Computed values

Calculations on TiAs in Fm3̄m ((001) in-plane biaxial strain of -4.5%, no out-of-plane cell relaxation) with DFT (PBE) yield a density of states within about 0.2 eV of the Fermi level of 0.703 states/eV per atom, a mean Fermi velocity of 4.710 10⁵ m/s, an energy relative to the unstrained cell of 80.77 meV/atom and a mean in-plane stress, positive in tension of -18.73 GPa.